Crystal & Symmetry & System & Method & Remark & Result \\
\hline
cubic AgRh7 & Fm-3m & +2.4% isotropic strain within the (001) plane & PBEsol & - & volume per atom 14.2 A^3/atom \\
trigonal Ge6SSe4Te & P3m1 & - & PBEsol & doubtful: the gap is so narrow that the bands may be inverted & effective mass of electrons 0.14 m₀ \\
K2TaBr6 & Fm-3m & on the lattice of K2TaCl6 & PBEsol & - & N(E) within ~0.2 eV of E_F 0.608 states/eV per atom \\
hexagonal Zr3ZnC2 & P6_3/mmc & - & r²SCAN & - & volume per atom 15.8 A^3/atom \\